Simulation summary

According to r2SCAN+rVV10//rev-vdW-DF2, Co(0001) with adsorbed CH3N(C)CHCN(C)CH3 (remark: the same calculation in rev-vdW-DF2 missed its lab check) has a formation energy relative to CH4(g), NH3(g) and H2(g) of 8.90 eV.
According to RPBE on rescaled r2SCAN geometries, a free-standing 1.15 nm thick (111) film of Ta (No. 229) (12-monolayer film, J ∥ [10-1], 300 K) (remark: not checked against measurements; functionals differ widely on its moments) has a conductance per unit width in the ballistic limit (Fermi energy shifted by -0.2 eV) of 10.6 G₀/nm, a conductance per unit width in the ballistic limit (Fermi energy shifted by -0.1 eV) of 9.12 G₀/nm, a conductance per unit width in the ballistic limit (Fermi energy shifted by +0.1 eV) of 7.54 G₀/nm and a conductance per unit width in the ballistic limit (Fermi energy shifted by +0.2 eV) of 7.32 G₀/nm.
At the rev-vdW-DF2 level, splitting of Ru(CO)5* into co-products Ru(CO)4* and CO* on the (0001) face of ruthenium (remark: it probably has a faster way to split; a reactant or product has no intact minimum) shows a length of the breaking Ru-O bond in the transition state of 2.89 Å, an absolute value of the transition-state imaginary frequency, frozen slab of 55 1/cm and a Q_ads^TS (Bader, net) of -1.34 e.
At the PBE0-D3(BJ) level, the gas-phase reaction SiMe3(SH) → SiMe3 + SH shows a Si-S bond distance to the departing ligand in the reactant complex of 2.159 Å, a Wiberg-Mayer bond order to the leaving group (total) of 0.93, a relaxed force constant of the bond that breaks of 221 N/m, a total Bader charge of the departing ligand in the reactant complex of -0.72 e and an electronic dissociation energy to frozen fragments of 396 kJ mol⁻¹.
At the PBEsol + Boltzmann transport with a constant mean free path level, CoTaB2 (No. 62) (r2SCAN-optimized geometry with lattice parameters b < a < c) (remark: the same calculation in r2SCAN missed its lab check; a component's sign depends on the scattering that is assumed) shows a low-field ordinary Hall constant at 295 K for a field applied along the a direction (positive if hole-like) of 7.34 ×10⁻¹⁰ m³/C, a normal Hall coefficient at 295 K (low field along b, negative for n-type conduction) of 1.52 ×10⁻¹⁰ m³/C, a normal Hall coefficient at 295 K in a weak magnetic field parallel to c (negative for n-type conduction) of 0.209 ×10⁻¹⁰ m³/C and an orientationally averaged weak-field ordinary Hall coefficient at 295 K of 3.03 ×10⁻¹⁰ m³/C.
At the HSE06 on r2SCAN geometries level, the coherent twin boundary on (111) in AlAs (No. 216) (rotational twin, 3% compressive strain normal to the plane, including the work against the corresponding constant stress, periodic images 35 Å apart) (remark: not checked against measurements; a shift away from the gap comes only from the repetition) shows a theoretical decrease in band gap of -0.049 eV, a valence band maximum relative to that of the perfect crystal of -0.001 eV and a conduction band minimum relative to that of the pristine bulk of 0.049 eV.
According to HSE06 on r2SCAN+rVV10 geometries, GaN in the flat-layer P6_3/mmc-type hexagonal structure (planarity imposed), 4.17% of cation sites occupied by Nd (no applied stress, one SQS realization with cell contents Ga46Nd2N48) (remark: not checked against measurements) has a relative energy (wurtzite phase = 0) of 464.3 meV per formula unit.
At the hybrid DFT (HSE06) level, interstitial F in non-crystalline Ga2O3 (site occupied as fluoride at defect charge -1, F shared by two Ga cations 2.00 and 2.14 Å away, electron chemical potential at the CBM, ½F2 reference state) (remark: a learned potential made the glass; not checked against measurements; one site in one model) shows a formation energy in charge state -1 of -4.00 eV.
At the harmonic transition-state theory on optB88-vdW//rev-vdW-DF2 level, the formation of Al(CH3CH(CH2)CH3)Cl* and Cl* from Al(CH3CH(CH2)CH3)Cl2* on the Al3Ta(110) surface terminated by aluminum (remark: the same calculation in rev-vdW-DF2 missed its lab check on barriers) shows a log10(k1/s⁻¹), forward step, T = 200 °C of 7.7, a log10(k1/s⁻¹), forward step, T = 300 °C of 8.7, a log10(k1/s⁻¹), forward step, T = 400 °C of 9.4, a log10 of the reverse rate coefficient in s⁻¹ per surface site at 300 °C, for unit coverages of the reacting species of 12.2 and a log10 of the reactive sticking coefficient at 300 °C of 0.0.
At the DFT (r2SCAN) level, orthorhombic Pca2_1 Hf0.5Zr0.5O2 with Al and Si on 6.25% and 3.12% of the cation sites and compensating V_O on 1.56% of the O sites (fully relaxed (zero stress), one Zr15Hf14Al2SiO63 SQS realization, single ferroelectric domain, Voigt axes 1 ∥ long lattice vector and 3 ∥ P counted from fluorite) (remark: not checked against measurements; the polar phase is strongly distorted) shows a d33,f (clamped film, along c) of -4.00 pm/V.
At the r2SCAN + Landauer transport level, interstitial O at the (101) twin boundary in C54 TiSi2 (1.24 solute atoms per nm², with a the shortest axis and c the longest) (remark: this method missed its lab check on pure metals' clean boundaries; may not be converged) shows a segregation-induced change in GB specific resistance of 0.11 fΩ m², a specific resistance of 1.09 fΩ m², a mean probability of electron backscattering at the interface of 41.3 % and an areal Landauer conductance of 0.3779 ×10¹⁵ S/m².
According to RPBE-D3//r2SCAN+rVV10, SiI4 adsorbed on hydroxylated monoclinic HfO2(-111), with 2.3 terminal OH and 2.3 bridging OH per nm² (coverage 0.76 per nm², intact) (remark: not checked against measurements; partly dissociated, with a bond stretched by over 18%; at best metastable, as a reacted form is lower in r2SCAN+rVV10) has an energy of adsorption, negative when adsorption is favorable of -0.97 eV.